| formula | space group | system | functional | mean atomic volume [Å³ per atom] |
|---|---|---|---|---|
| W2NiAg | Pmm2 | at 4 GPa | BEEF-vdW | 15.0 |
| monoclinic Mo₅Ag₂ | C2/m | - | PBEsol | 15.7 |